## (Na, Ta) co-substituted perovskite CaTiO3 (4 Na on Ca sites and 4 Ta on Ti sites per 8 formula units), one quasi-random realization, no residual stress
r²SCAN+rVV10 results
remark: not checked against measurements; the perovskite cell's tilts and polarity may come from its cation order
formation energy relative to 0.5 perovskite CaTiO3 + 0.5 perovskite NaTaO3: 59.5 meV per formula unit

## indium arsenide (InAs) (space group F-43m), cleavage fracture on (100) planes, interlayer spacing 1.53 Å at the cut, In termination on one face and As on the other
r²SCAN+rVV10 on r²SCAN geometries results
remark: not checked against measurements; may depend on the slab's thickness
unrelaxed work of separation (both surfaces combined): 3.24 J m⁻²

## gaseous PMe3, name: trimethylphosphine
binary-encounter-Bethe (BEB) theory on G0W0 levels//ωB97X-D3(BJ) results
remark: this method missed its lab check
maximum total ionisation cross section by electron impact: 13.8 Å²

## wz-AlN:Mg,Zr with 16.7% Mg and 16.7% Zr as percentages of all cation sites, (0001) epitaxial film, biaxial strain of -1%, alloy modelled by one Al32Mg8Zr8N48 SQS, spatially uniform P reversal passing through hexagonal BN-like layers
r2SCAN results
remark: not checked against measurements
activation barrier for ferroelectric switching: 328.8 meV per formula unit
total energy change on polarization reversal with the dopant configuration frozen: -5.5 meV per formula unit
half the switched polarization along c: 121.1 μC/cm2